First-principles data

formula & case & functional & remark & Cu Bader charge (ground state) [e] & Bader charge on Cu in the core-hole state, including the charge of the hole [e] & spread of the Cu 2p3/2 initial-state shifts across like atoms (highest minus lowest) [eV] \\
\hline
uncovered (111) face of copper & surface Cu atom (bonded to 9 Cu, and to C of the adsorbate; 0.1 Å above the adsorbate-free surface's top heavy atom; one of 3 alike) beside reacted CdMe2 (split into CH3Cd (on Cu) and CH3 (on Cu)), adsorbate coverage of 1.14 per nm² & r2SCAN on r2SCAN+rVV10 geometries & other products may be lower & 0.12 & 0.62 & 0.07 \\